First-principles data

Task: estimate the DFT (PBE) result for monoclinic CoGe (C2/m) (+4.5% shear strain between [010] and [100]).
Answer: average distance from each atom to its closest neighbor 2.373 angstrom, smallest first-neighbour distance of cobalt 2.343 angstrom and maximum first-shell Co–neighbour separation r_max 2.767 angstrom